Q: What does LAK on r²SCAN geometries give for an O atom (of a hydroxyl; neighbours Ga at 1.89 Å (which has 4 O), Ga at 1.92 Å (4 O); H at 1.003 Å; 1.0 Å from the defect) at interstitial H (charge -1; as a hydroxyl; nearest metals Ga at 2.3 Å, In at 2.4 Å, Ga at 2.4 Å, Ga at 2.6 Å and In at 3.0 Å) in amorphous form of InGaZnO4 (remark: such values missed their lab check; a learned potential made the glass; metals trap two of the electrons, and in HSE06 such forms are almost never as stable as charge +1; includes a lasting rearrangement of the glass)?
A: The quadrupole coupling C_Q of ¹⁷O is 5.02 MHz and the field-gradient asymmetry η is 0.74.

Task: estimate the transition-state theory on HSE06-D3(BJ)//r²SCAN+rVV10 result for the reaction C4H7O2* + H* → C3H8 + CO2* at a full inhibitor layer of butanoic acid (bound by nPrCOOH + OH* → C4H7O2* + H2O; 3.4 per nm²) on amorphous SiO2 with 4.1 OH per nm² (1.45 nm² cell) (remark: r2SCAN+rVV10 missed its lab check on layers' densities and losses; a higher saddle may lie on the way; one patch of a glass that a learned potential made; the slab has a lower form; with estimated vibrations).
Answer: Arrhenius activation energy of the forward reaction (250 °C) 3.81 eV, log10 of the rate constant of the forward reaction in s⁻¹ (250 °C) -23.2 and log10 of the reverse rate constant in s⁻¹ (250 °C) 5.6